crystal & system & functional & remark & result \\
\hline
GaAs(110) with one OH on each surface Ga atom and one H on each surface As atom & Si atom (in C3H9Si; bonded to 3 C, and to O of the surface) of the adsorbed product of the step O-H* + SiMe3(NMe2) → O-SiMe3* + HNMe2, coverage = 0.74/nm2 & r²SCAN ΔSCF on r²SCAN+rVV10 geometries & not checked against measurements; the surface is metastable, as it has a lower form; the product may have lower forms & Si 2p3/2 binding energy shift with respect to Si bound to one N and 3 C in gaseous (dimethylamino)trimethylsilane -0.76 eV; initial-state part of the Si 2p3/2 shift (relative to Si bonded to N and 3 C in gaseous SiMe3(NMe2)) 0.38 eV; final-state (screening) part of the Si 2p3/2 shift (relative to Si bonded to N and 3 C in gaseous SiMe3(NMe2)) -1.14 eV \\
amorphous InGaZnO4 of low density (4.75 g/cm³) & Zn atom (bonded to 3 O; 3.82 Å from the defect) at an O vacancy (charge +2; the missing O was bonded to 3 In and 1 Ga; nearest metals In at 2.0 Å, Ga at 2.2 Å, In at 2.4 Å, In at 2.8 Å and Zn at 3.5 Å) & HSE06 on r²SCAN geometries & such values missed their lab check; a learned potential made the glass & ⁶⁷Zn quadrupolar coupling constant C_Q -48.6 MHz \\
the reaction Ru(acac)3* → Ru(CH3C(O)CHC(CH2)O)(acac)2* + H* on Ru(10-11) & acac: acetylacetonate & rev-vdW-DF2 & this method puts whole depositions too far uphill; close to its periodic image, so may depend on the cell's size & ΔE_rxn (species adsorbed separately) -0.68 eV \\
a single Mo adatom on Mo(110) with Mg in a quarter of its top layer & - & r²SCAN+rVV10 & the added element's arrangement is assumed & nearest Mo neighbor distance in the transition-state geometry of the most favorable hop 2.21 Å; adatom height at the transition state of the easiest hop, relative to the clean surface's outermost atom 1.52 Å; atoms-in-molecules (AIM) charge at the saddle point of the minimum-barrier hop -0.26 e; absolute value of the Hirshfeld-projected spin moment on the adatom, easiest-hop TS 2.56 Bohr magnetons \\
Ge (germanium) & substitutional antimony impurity, [defect] = 1×10²⁰ cm⁻³, q = +1, ignoring scattering from mobile carriers & PBEsol (partly with r²SCAN force constants) + T-matrix and Boltzmann transport & the same calculation in r2SCAN missed its lab check on dopants that give free carriers; the host's gap nearly or wholly closes in this functional & lattice contribution to the thermal conductivity at 200 K 63.0 W/mK; lattice contribution to the thermal conductivity at 400 K 31.1 W/mK; lattice contribution to the thermal conductivity at 600 K 20.2 W/mK \\
isolated neutral Ti–Rh diatomic system & b = 0 trajectory on the lowest electronic state found, as a function of relative translational energy & scalar-relativistic LDA & not checked against measurements & closest-approach distance at 1000 eV 0.590 Å; closest-approach distance at 3000 eV 0.4063 Å \\
Y,Sc-codoped polar orthorhombic (Pca2_1) Hf₀.₅Zr₀.₅O₂ with Y on 6.25% and Sc on 6.25% of the cation sites and compensating vacancies on 3.12% of the O sites & unstressed, disorder represented by a single Hf₁₄Zr₁₄Y₂Sc₂O₆₂ quasirandom cell & r²SCAN+rVV10 & the polar phase is strongly distorted & volume per cation 33.69 Å³; mean polar off-site displacement of the anion sublattice from fluorite 0.165 Å \\
amorphous phase of In-Ga-Zn-O with 5:1:6 cation stoichiometry & O atom (bonded to 1 In and 3 Zn; to 3 Zn without the defect; 3.70 Å from the defect) at interstitial H (charge +1; as a hydroxyl; nearest metals Zn at 2.5 Å, In at 2.6 Å, In at 2.7 Å, In at 3.1 Å and Ga at 3.2 Å) & HSE06 on r²SCAN geometries & such values missed their lab check; a learned potential made the glass & ¹⁷O quadrupolar coupling constant C_Q 2.20 MHz \\
dried amorphous SiO2, with strained, exposed Si and 1.4 free OH per nm² & reaction MoCl5 → MoCl4* + Cl* (opening one of the surface's Si-O bonds), 1.45 nm² cell, gas at 10 Pa & transition-state theory on HSE06-D3(BJ)//r²SCAN+rVV10 & r2SCAN+rVV10 missed its lab check on sticking probabilities; an upper limit; no saddle was found; one patch of a glass that a learned potential made; the slab has a lower form & log10 of the net rate per site in s⁻¹ at 150 °C, for this reaction in the absence of competing ones 4.2; log10 of the net rate per site in s⁻¹ at 250 °C, for this reaction in the absence of competing ones 4.1; log10 of the net rate per site in s⁻¹ at 350 °C, for this reaction in the absence of competing ones 4.1; log10 of the net rate per site in s⁻¹ at 450 °C, for this reaction in the absence of competing ones 4.1 \\
bare GaAs(111)B surface in its (2×2) phase & neutral Si atom on Ga's site, periodic surface cell, 1.66 nm² & HSE06-D3(BJ)//r²SCAN+rVV10 & r2SCAN+rVV10 missed its lab check; its electronic state is in doubt & subsurface segregation energy from layer 6 to layer 2, negative if favored -0.50 eV \\
single Re atom on freestanding graphene containing a 21.8° tilt grain boundary composed of 5-7 rings & - & HSE06+rVV10 on r²SCAN+rVV10 geometries & not checked against measurements; assumes that the spin changes freely & permeation barrier across the sheet, referenced to the landing site 3.51 eV \\
gas-phase electron-impact dissociative ionization e + SiF₃(OH) → SiF₂(OH)⁺ + F + 2e & - & B2GP-PLYP-D3(BJ)//ωB97X-D3(BJ) & not checked against measurements & thermochemical onset at 0 K 15.17 eV \\
clean C54-TiSi₂(001) & reaction SiMe2(NMe2)2 → C6H17N2Si* + H* (by C-H scission; SiMe2(NMe2)2 = bis(dimethylamino)dimethylsilane), 1.57 nm² supercell, gas pressure 10 Pa & transition-state theory on optB88-vdW//r²SCAN+rVV10 & r2SCAN+rVV10 missed its lab check on sticking probabilities; assumes that the H is carried off; other bonds change too; the slab has a lower form & log10 of the net rate per site in s⁻¹ at 150 °C, for this reaction in the absence of competing ones 1.6; log10 of the net rate per site in s⁻¹ at 250 °C, for this reaction in the absence of competing ones 0.7; log10 of the net rate per site in s⁻¹ at 350 °C, for this reaction in the absence of competing ones 0.0; log10 of the net rate per site in s⁻¹ at 450 °C, for this reaction in the absence of competing ones -0.4 \\
beta-silicon nitride & oxygen replacing nitrogen next to silicon on the nitrogen site, 0 charge state, on the nitrogen site with 3 silicon neighbors between 1.73 and 1.74 Å & DFT (r2SCAN) & - & q_Bader(N) for one atom 4.1 Å from the defect center -2.32 e; q_Bader(N) for one atom 4.6 Å from the defect center -2.31 e \\
initially bare Cu(111), after adsorbing 6.1 H per nm² & 0.66 nm² cell & r²SCAN+rVV10 & from a provisional projection & average ICOHP(H–Cu) (added H at fcc site, bound to 3 Cu) -1.32 eV; mean hydrogen–copper bond order from ICOBI for added hydrogen bound to 3 copper atoms in a face-centered cubic hollow site 0.17 \\
(O₂)_i in amorphous In–Ga–Zn–O (In:Ga:Zn = 4:1:1) & cavity-adjacent position occupied in the 0 charge state by spin-triplet O₂, with a 2.48 Å In–O bond and the second O uncoordinated by metal & hybrid DFT (HSE06) & a learned potential made the glass; not checked against measurements, and a related check on crystals missed; one site in one model; includes a lasting rearrangement of the glass & effective U parameter (correlation energy) 0.35 eV \\
hydroxylated monoclinic ZrO₂(1̄11) surface (4.5 bridging OH/nm²) & C atom (bonded to 3 H and Si; one of 3 alike) of intact adsorbed SiMe3(NMe2), coverage = 0.75/nm2 & PBEsol ΔSCF on r²SCAN+rVV10 geometries & not checked against measurements; a bond of the surface opens & C 1s core-level shift (CLS) from the C site with 3 H and one Si as nearest neighbors in an isolated DMATMS molecule -0.57 eV \\
hydroxylated monoclinic HfO₂(001) surface (7.6 bridging OH/nm²) & surface Hf atom (bonded to 6 O, and to Cl of the adsorbate; 1.1 Å below the adsorbate-free surface's top heavy atom) beside the adsorbed product of the step O-H* + TaCl5 → O-TaCl4* + HCl, coverage = 0.95/nm2 & r²SCAN ΔSCF on r²SCAN+rVV10 geometries & its lab check passed, but had no case like this; the product may have lower forms; less sure for a transition metal in a compound & Hf 4f7/2 relative binding energy (substrate line set to zero) 0.31 eV; initial-state contribution to the substrate-referenced hafnium 4f7/2 binding-energy shift 0.21 eV; Hf 4f7/2 XPS shift due to final-state effects, measured from the substrate's own peak 0.10 eV \\
amorphous Al₂O₃ surface at a coverage of 7.2 OH per nm² & Cl atom (in HCl, which has no bond to the surface; bonded to H) of reacted PCl3 (split into Cl2P (on O) and HCl (with H from the slab, with no bond to the surface)), coverage = 0.90/nm2 & r²SCAN ΔSCF on r²SCAN+rVV10 geometries & not checked against measurements; one small patch, and a learned potential made the glass; the surface is metastable, as it has a lower form; other products may be lower & ΔBE(Cl 2p3/2) vs. Cl bonded to P in PCl₃(g) -0.34 eV; Cl 2p3/2 XPS shift due to initial-state effects, relative to P-bound Cl in PCl₃ vapor -0.37 eV; core-hole screening part of the Cl 2p3/2 CLS relative to Cl bonded to P in an isolated PCl₃ molecule 0.03 eV \\
pristine Rh(111) & surface Rh atom (bonded to 9 Rh, and to Cl and Ta of the adsorbate; 0.2 Å above the adsorbate-free surface's top heavy atom; one of 2 alike) beside intact adsorbed TaCl5, coverage = 1.01/nm2 & r²SCAN+rVV10 & - & min. Rh-Rh bond distance 2.66 Å; largest bonded Rh–Rh distance 2.82 Å; substrate–adsorbate bond distance d(Rh–Cl) 2.39 Å; substrate–adsorbate bond distance d(Rh–Ta) 2.79 Å \\
diffusion of the W vacancy along the (114)[1-10] symmetric tilt grain boundary in C11b WSi2 & - & DFT (PBEsol) & not checked against measurements & E_seg relative to the same defect in bulk WSi₂ (negative = bound) -1.29 eV \\
elementary step CH₃NH* → CH₂NH* + H* at the Si/Ti-terminated (0001) surface of Ti₅Si₃ & - & harmonic transition-state theory on r²SCAN+rVV10//rev-vdW-DF2 & the same calculation in rev-vdW-DF2 missed its lab check on barriers; run without spin, with rev-vdW-DF2's change with spin added; the program warned about an electronic state & log10 of the forward rate constant in s⁻¹ at 200 °C 4.7; log10 of the forward rate constant in s⁻¹ at 300 °C 6.1; log10 of the forward rate constant in s⁻¹ at 400 °C 7.0; log10 of the reverse rate constant in s⁻¹ at 300 °C, per site at unit coverages -3.1 \\
Si–N bond cleavage by aqueous H₂F₃⁻ in the silicon nitride cluster model Si(NH₂)₃-NHSiH₃ & microsolvated by 3 extra waters, 1 mol/L etchant, associative route, not the most favorable path found & ωB97M-V/SMD//B3LYP-D4 & this method missed its lab check; ωB97M-V's Si-N barriers are far below those from measured etch rates & ΔG‡(25 °C, largest rise from reactants or any earlier minimum) 45.8 kJ/mol \\
Mo in place of one Al atom in the top plane of the Al-terminated RuAl(100) surface & - & rev-vdW-DF2 & this method missed its lab check on pure metals; magnetic, but relaxed without spin & Mo_Al defect formation energy with chemical potentials from solid Mo and solid Al 2.17 eV; seg. energy (ref. like site at depth 5.8 Å, negative favors this site) 1.56 eV \\
Ga–O bond cleavage by HCl in the gallium silicate cluster model Ga(OH)₂(H₂O)-OSi(OH)₃ in aqueous solution & extra explicit H2O: 3, etchant: 1 mol/L, preassociated, pathway: metal binds incoming ligand first & ωB97M-V/SMD//B3LYP-D4 & this method missed its lab check; in ωB97M-V/SMD it lies below a neighboring minimum, so is no barrier from that side; includes the metal's uptake of water; the metal may hold too few waters; forms with a further bridge, which can be much lower, were left out & Gibbs free energy of the second transition state (H transfer) relative to the separated reactants at 25 °C -26.2 kJ/mol \\
pristine W(110) & surface W atom (bonded to 10 W, and to Cl and Hf of the adsorbate; 0.1 Å above the adsorbate-free surface's top heavy atom; one of 3 alike) beside the adsorbed product of the step HfCl4 → HfCl3* + Cl*, coverage = 0.88/nm2 & RPBE ΔSCF on r²SCAN+rVV10 geometries & its lab check passed, but had no case like this; the product may have lower forms & tungsten 4f7/2 electron binding energy below the Fermi level after calibration against a single experimental peak 31.26 eV; W 4f7/2 relative binding energy (substrate line set to zero) -0.13 eV \\
TiN (100), bare & reaction [C5H4N]* + Hf(NMe2)4 → NMe2* + [C5H4N]Hf(NMe2)3* (Hf(NMe2)4 = tetrakis(dimethylamido)hafnium) at a full inhibitor layer of pyridine (bound by pyridine → C5H4N* + ½ H2; 4.5 per nm²), less one molecule per cell,, simulation cell cross-section 1.78 nm² & optB88-vdW//r²SCAN+rVV10 & not checked against measurements; from a constrained structure, not a true saddle & transition-state level, with the zero of energy at the separated reactants 2.51 eV \\
SiO₂/GaN (polar faces) & N atom (bonded to 3 Ga at 1.92 Å; 0.0 Å from the defect's centre; 1.0 Å into the GaN from the interface at the N face (000-1) of GaN) at an N dangling bond (backed by three Ga) (charge 0; spin moment 1 μB; 1.0 Å into the GaN from the interface at the N face (000-1) of GaN) in a stack & hybrid DFT (HSE06) & one small model of the interface & IAO partial charge on N in the ground state -0.57 e \\
amorphous HfO₂ capacitor with TiN(001) electrodes and 5.2 excess O atoms per nm² & Hf atom (bonded to 7 O at 2.07 to 2.24 Å and 1 N at 2.73 Å; bonded to the added O; 2.6 Å into the amorphous HfO2 from the electrode's outer plane) at interstitial O (1.8 Å into the amorphous HfO2 from the electrode's outer plane) in a stack & PBEsol ΔSCF on r²SCAN geometries & atoms' shifts narrowly missed their lab check; one small model of the interface; the stack has a lower, rebuilt form; includes a wider rearrangement of the stack; atoms move off their sites; the frozen core made Hf's shifts 21% too large in test molecules & Hf 4f core-level shift relative to the same atom in the defect-free structure -0.15 eV; initial-state Hf 4f binding energy shift relative to the same atom in the defect-free structure -0.17 eV; final-state component of the Hf 4f CLS vs. the same atom in the defect-free cell 0.02 eV \\
bixbyite indium(III) oxide & niobium replacing indium, In position of site symmetry C2, defect charge +2, defect density 1E20/cm³, electron-phonon scattering not included & r²SCAN + T-matrix and Boltzmann transport & this method missed its lab check on dopants that give free carriers; the defect's scattering is probably a little low & κL (300 K, boundary MFP 20 nm) 3.51 W/mK; κL (300 K, boundary MFP 100 nm) 5.82 W/mK; κL (300 K, boundary MFP 1000 nm) 9.84 W/mK \\
unsupported (112̄0) nanosheet of 8 cation layers taken from the wurtzite polymorph of ZnO (P6_3mc) & bare surfaces & r²SCAN+rVV10 & not checked against measurements & interlayer spacing between cation layers 1 and 2 (numbered from the surface, averaged over both faces) 1.335 Å; interlayer spacing between cation layers 2 and 3 (numbered from the surface, averaged over both faces) 1.694 Å; interlayer spacing between cation layers 3 and 4 (numbered from the surface, averaged over both faces) 1.581 Å; interlayer spacing between cation layers 4 and 5 (numbered from the surface, averaged over both faces) 1.644 Å \\
gas-phase reaction GeCl3(NMe2) → GeCl2(NMe2) + Cl & - & a collision-limit estimate on ωB97M-V//PBE0-D3(BJ) & not checked against measurements & upper-limit estimate of log10(k∞ / s⁻¹) at T = 200 °C -23.3; upper-limit estimate of log10(k∞ / s⁻¹) at T = 300 °C -16.2; upper-limit estimate of log10(k∞ / s⁻¹) at T = 400 °C -11.2 \\